First-principles data

| Compound | Space group | Case | Method | Remark | E_m (Cu_i, lowest-barrier path, HSE06) [eV] |
|---|---|---|---|---|---|
| Dy2Pt2O7 | P21 | - | a search for hops corrected in HSE06 (with a learned potential, which alone relaxed some or all structures) | here with no correction for the supercell's size | 0.54 |
| MnSn2O5 | Cmcm | ion: Cu, by: interstitial, directions: 1 | HSE06 (on a learned potential's structures, which DFT didn't relax again where its forces were small, with any size correction from that potential's own relaxations, and in HSE06's lattice) | - | 1.38 |
| V2O3 | C2/c | ion: Cu, by: interstitial, directions: 1 | HSE06 (on a learned potential's structures, which DFT didn't relax again where its forces were small, with any size correction from that potential's own relaxations, and in HSE06's lattice) | - | 2.44 |
| Nd3Si6N11 | P-421m | - | a search for hops corrected in HSE06 (with a learned potential, which alone relaxed some or all structures) | here with no correction for the supercell's size | 3.26 |